At the ωB97M-V//ωB97X-D3(BJ) level, gaseous Zr(SiMe3)(OMe)3 (name: trimethoxo(trimethylsilyl)zirconium) shows a weight of Si-centered 3p orbitals in the vertical-ionization hole orbital of 42 %, a weight of Zr-centered 4d orbitals in the vertical-ionization hole orbital of 21 %, a weight of C-centered 2p orbitals in the vertical-ionization hole orbital of 10 %, a weight of Zr-centered 5s orbitals in the vertical-ionization hole orbital of 9 %, a weight of H-centered 1s orbitals in the vertical-ionization hole orbital of 8 % and a weight of Si-centered 3s orbitals in the vertical-ionization hole orbital of 4 %.